We ran r²SCAN on YInSn2 (space group P4/mmm) and found that its interband ε2 (0.5 eV) is 95, its interband ε2 (0.75 eV) is 64, its interband ε2 (1 eV) is 44, its interband ε2 (1.25 eV) is 35, its interband ε2 (1.5 eV) is 32 and its interband ε2 (2 eV) is 22. We ran r²SCAN on Sc5Cu4Ga (space group P4/mmm) and found that its interband ε2 (3 eV) is 9.7 and its interband ε2 (5 eV) is 9.0. We ran r²SCAN on Co2TaZr (space group #38) and found that its interband ε2 (0.5 eV) is 46, its interband ε2 (0.75 eV) is 46, its interband ε2 (1 eV) is 40, its interband ε2 (1.25 eV) is 35, its interband ε2 (1.5 eV) is 31 and its interband ε2 (2 eV) is 26. When Al2Mo5V (space group #115) is calculated with r²SCAN, the interband ε2 (0.5 eV) is 67, the interband ε2 (0.75 eV) is 83, the interband ε2 (1 eV) is 63, the interband ε2 (1.25 eV) is 51, the interband ε2 (1.5 eV) is 37 and the interband ε2 (2 eV) is 32. When Pt4MgSr2Sb3 (space group #115) is calculated with r²SCAN, the interband ε2 (0.5 eV) is 46, the interband ε2 (0.75 eV) is 21, the interband ε2 (1 eV) is 16, the interband ε2 (1.25 eV) is 17, the interband ε2 (1.5 eV) is 17 and the interband ε2 (2 eV) is 9.8. When ZnIr9Ti2 (space group #123) is calculated with r²SCAN, the interband ε2 (3 eV) is 29 and the interband ε2 (5 eV) is 8.1. We ran r²SCAN on InAu2Ba (space group #194) and found that its interband ε2 (0.5 eV) is 50, its interband ε2 (0.75 eV) is 32, its interband ε2 (1 eV) is 17, its interband ε2 (1.25 eV) is 10, its interband ε2 (1.5 eV) is 9.3 and its interband ε2 (2 eV) is 8.6. When Cu6PtPd5 (space group #12) is calculated with r²SCAN, the interband ε2 (0.5 eV) is 42, the interband ε2 (0.75 eV) is 37, the interband ε2 (1 eV) is 31, the interband ε2 (1.25 eV) is 26, the interband ε2 (1.5 eV) is 23 and the interband ε2 (2 eV) is 17. When SnNb4C2Sb (space group #187) is calculated with r²SCAN, the interband ε2 (3 eV) is 14 and the interband ε2 (5 eV) is 13. When RhLaP (space group #109) is calculated with r²SCAN, the interband ε2 (0.5 eV) is 25, the interband ε2 (0.75 eV) is 13, the interband ε2 (1 eV) is 21, the interband ε2 (1.25 eV) is 26, the interband ε2 (1.5 eV) is 19 and the interband ε2 (2 eV) is 20. When TlCs2F6 (space group #225) is calculated with r²SCAN, the interband ε2 (0.5 eV) is 0.00, the interband ε2 (0.75 eV) is 0.01, the interband ε2 (1 eV) is 2.3, the interband ε2 (1.25 eV) is 1.5, the interband ε2 (1.5 eV) is 0.22 and the interband ε2 (2 eV) is 0.16. When Ga3Y2 (space group #43) is calculated with r²SCAN, the interband ε2 (3 eV) is 14 and the interband ε2 (5 eV) is 9.1. We ran r²SCAN on In2Rh4LaCa (space group #187) and found that its interband ε2 (3 eV) is 12 and its interband ε2 (5 eV) is 6.0. We ran r²SCAN on PtRh2Mg6 (space group #136) and found that its interband ε2 (3 eV) is 11 and its interband ε2 (5 eV) is 4.4. When Sc4CSe2S (space group #10) is calculated with r²SCAN, the interband ε2 (3 eV) is 6.2 and the interband ε2 (5 eV) is 10. We ran r²SCAN on Cu2YSb2 (space group #63) and found that its interband ε2 (3 eV) is 17 and its interband ε2 (5 eV) is 7.8. When Tm5Sb3 (space group Pnma) is calculated with r²SCAN+rVV10, the interband ε2 (0.5 eV) is 58, the interband ε2 (0.75 eV) is 33, the interband ε2 (1 eV) is 21, the interband ε2 (1.25 eV) is 19, the interband ε2 (1.5 eV) is 18 and the interband ε2 (2 eV) is 11. We ran r²SCAN on NiMgBN (space group #129) and found that its interband ε2 (0.5 eV) is 50, its interband ε2 (0.75 eV) is 18, its interband ε2 (1 eV) is 6.7, its interband ε2 (1.25 eV) is 5.3, its interband ε2 (1.5 eV) is 4.5 and its interband ε2 (2 eV) is 10. When Al2Pd4Ba3 (space group #12) is calculated with r²SCAN, the interband ε2 (0.5 eV) is 75, the interband ε2 (0.75 eV) is 43, the interband ε2 (1 eV) is 32, the interband ε2 (1.25 eV) is 23, the interband ε2 (1.5 eV) is 15 and the interband ε2 (2 eV) is 9.3. We ran r²SCAN on RhNiCo2 (space group #119) and found that its interband ε2 (0.5 eV) is 79, its interband ε2 (0.75 eV) is 49, its interband ε2 (1 eV) is 38, its interband ε2 (1.25 eV) is 36, its interband ε2 (1.5 eV) is 32 and its interband ε2 (2 eV) is 28. When Pt6Pd2B (space group #225) is calculated with r²SCAN, the interband ε2 (3 eV) is 9.4 and the interband ε2 (5 eV) is 5.8. We ran r²SCAN on SnZr3 (space group #63) and found that its interband ε2 (3 eV) is 14 and its interband ε2 (5 eV) is 9.2. When Ca2RuAuN (space group P4/mmm) is calculated with r²SCAN, the interband ε2 (3 eV) is 5.0 and the interband ε2 (5 eV) is 4.2. We ran r²SCAN on CuTi4C3 (space group #194) and found that its interband ε2 (0.5 eV) is 52, its interband ε2 (0.75 eV) is 36, its interband ε2 (1 eV) is 35, its interband ε2 (1.25 eV) is 28, its interband ε2 (1.5 eV) is 22 and its interband ε2 (2 eV) is 18.